We ran PBEsol on tetragonal CuNa3O3 (space group P4_2/mnm) (+0.75% biaxial strain in the (110) plane) (remark: doubtful) and found that its hole effective mass m_h* harmonically averaged over directions is 8.359 m₀.
We ran PBE+D3(BJ) on SnPtS4 (space group C2/m) (-1.5% uniaxial strain along [001]) (remark: doubtful) and found that its hole effective mass m_h* harmonically averaged over directions is 0.982 m₀.
We ran PBEsol on rhombohedral H2TaNbO6 (space group R3) and found that its hole effective mass m_h* harmonically averaged over directions is 0.890 m₀.
When monoclinic MgZrO3 (magnesium zirconate) (space group Cm) (-3.6% biaxial strain in the (001) plane, other dimensions held) is calculated with r2SCAN, the hole effective mass m_h* harmonically averaged over directions is 1.580 m₀, the strain energy E_s is 39.99 meV per atom and the half-trace of the in-plane stress tensor (compression negative) is -15.05 GPa.